Simulation summary

the reactant complex of the gas-phase ligand exchange AlH(CH3CH(CH3)O)(CH3) + AlH3 → AlH2(CH3CH(CH3)O) + AlH2(CH3) (singlet) was studied in PBE0-D3(BJ)//ωB97X-D3(BJ) (remark: not checked against measurements), where its relative enthalpy ΔH at 298 K (isolated reactants taken as zero) equals -195.0 kJ mol⁻¹.
Within PBE0-D3(BJ)//ωB97X-D3(BJ), a reaction intermediate of Ni(CO)₃ + PH₃ → NiH(PH₂)(CO)₃ (oxidative addition, gas phase) (S = 0, new bonds formed and old bonds not yet broken) (remark: not checked against measurements) is found to have a relative enthalpy ΔH at 298 K (isolated reactants taken as zero) of -22.0 kJ mol⁻¹.
the pre-reaction complex of the gas-phase insertion IrCl₃ + SiF₂ → Ir(SiClF₂)Cl₂ (spin triplet) was studied in ωB97M-V//ωB97X-D3(BJ) (remark: not checked against measurements; strong spin-orbit coupling is left out), where its relative enthalpy ΔH at 298 K (isolated reactants taken as zero) equals -176.3 kJ mol⁻¹.
Within PBE0-D3(BJ)//ωB97X-D3(BJ), the product complex of the gas-phase silylation Co(Me-amd)2 + SiH4 → Co(Me-amd)(SiH3) + HMe-amd (quartet; HMe-amd: N,N'-dimethylacetamidine, Me-amd: N,N'-dimethylacetamidinate) (remark: not checked against measurements) is found to have a relative enthalpy ΔH at 298 K (isolated reactants taken as zero) of -12.6 kJ mol⁻¹.
Within PW6B95-D3(BJ)//ωB97X-D3(BJ), the reactant complex of the gas-phase ligand exchange Cu(hfac)(cod) + BH3 → CuH(cod) + BH2OC(CF3)(CHC(CF3)(O)) (singlet; cod: 1,5-cyclooctadiene, hfac: hexafluoroacetylacetonate) (remark: not checked against measurements) is found to have a relative enthalpy ΔH at 298 K (isolated reactants taken as zero) of -66.1 kJ mol⁻¹.
Within r2SCAN-D4//ωB97X-D3(BJ), the reactant complex of the gas-phase oxidative addition MoHCp(CO)2 + SiH2Cl2 → MoH2(SiHCl2)Cp(CO)2 (multiplicity: singlet) (remark: not checked against measurements) is found to have a relative enthalpy ΔH at 298 K (isolated reactants taken as zero) of -74.7 kJ mol⁻¹.
the reactant complex of the gas-phase ligand exchange ReF6 + Al(CH3)2Cl → ReClF5 + Al(CH3)2F (doublet) was studied in ωB97M-V//ωB97X-D3(BJ) (remark: not checked against measurements; strong spin-orbit coupling is left out), where its relative enthalpy ΔH at 298 K (isolated reactants taken as zero) equals -27.7 kJ mol⁻¹.
Within r2SCAN-D4//ωB97X-D3(BJ), the product complex of the gas-phase protolysis Hf(N(CH3)2)3Cp + HCOOH → Hf(N(CH3)2)3(HCOO) + CpH (multiplicity: singlet) (remark: not checked against measurements) is found to have a relative enthalpy ΔH at 298 K (isolated reactants taken as zero) of -61.4 kJ mol⁻¹.
the reactant complex of the gas-phase ligand exchange SiH2Cl2 + Si(CH3)3(N(CH3)2) → SiHCl2N(CH3)2 + SiH(CH3)3 (multiplicity: singlet) was studied in ωB97M-V//ωB97X-D3(BJ) (remark: not checked against measurements), where its relative enthalpy ΔH at 298 K (isolated reactants taken as zero) equals -23.2 kJ mol⁻¹.
the reactant complex (RC) of the oxidative addition W(CO)₅(g) + PH₃(g) → WH(PH₂)(CO)₅(g) (multiplicity: singlet) was studied in PW6B95-D3(BJ)//ωB97X-D3(BJ) (remark: not checked against measurements), where its relative enthalpy ΔH at 298 K (isolated reactants taken as zero) equals -154.8 kJ mol⁻¹.
the post-abstraction complex for GaF₃ + GeH₃ → GaF₂ + GeH₃F (gas phase) (multiplicity = 2) was studied in r2SCAN-D4//ωB97X-D3(BJ) (remark: not checked against measurements), where its relative enthalpy ΔH at 298 K (isolated reactants taken as zero) equals -84.0 kJ mol⁻¹.
Within PW6B95-D3(BJ)//ωB97X-D3(BJ), the reactant complex of the gas-phase abstraction Ni(tmeda)Cl2 + OH → Ni(CH3N(CH2)CH2CH2N(CH3)CH3)Cl2 + H2O (doublet; tmeda: tetramethylethylenediamine) (remark: not checked against measurements; spin-contaminated) is found to have a relative enthalpy ΔH at 298 K (isolated reactants taken as zero) of -108.0 kJ mol⁻¹.
Within PW6B95-D3(BJ)//ωB97X-D3(BJ), the post-reaction complex of the gas-phase protolysis Ni(CH₂CHCH₂)₂ + HI → Ni(CH₂CHCH₂)I + CH₃CHCH₂ (multiplicity: singlet) (remark: not checked against measurements) is found to have a relative enthalpy ΔH at 298 K (isolated reactants taken as zero) of -133.5 kJ mol⁻¹.
the product complex (PC) for the ligand exchange Ti(CH₃)₃Cl(g) + Al(CH₃)₃(g) → Ti(CH₃)₄(g) + Al(CH₃)₂Cl(g) (multiplicity: singlet) was studied in r2SCAN-D4//ωB97X-D3(BJ) (remark: not checked against measurements), where its relative enthalpy ΔH at 298 K (isolated reactants taken as zero) equals -30.7 kJ mol⁻¹.
the reactant complex of the gas-phase ligand exchange NbH3Cl2 + AlH3 → NbH4Cl + AlH2Cl (singlet) was studied in PBE0-D3(BJ)//ωB97X-D3(BJ) (remark: not checked against measurements), where its relative enthalpy ΔH at 298 K (isolated reactants taken as zero) equals -145.6 kJ mol⁻¹.
the product complex of the gas-phase ligand exchange MoBr4 + SiH2I2 → MoBr3I + SiH2BrI (triplet) was studied in PW6B95-D3(BJ)//ωB97X-D3(BJ) (remark: not checked against measurements), where its relative enthalpy ΔH at 298 K (isolated reactants taken as zero) equals -28.6 kJ mol⁻¹.